- yttrium thallium bismuth sulfide YTl2BiS4 (P2/m, monoclinic): r²SCAN ΔE_f -1.1 eV/atom